Computed values

crystal; case; theory; remark; largest-magnitude change in C-H bond length on adsorption (signed) [Å]
Pt(MeCp)Me3 adsorbed on bare Cu2O(111); coverage 0.81 per nm², intact; r2SCAN+rVV10; partly dissociated, with a bond stretched by over 18%; 0.043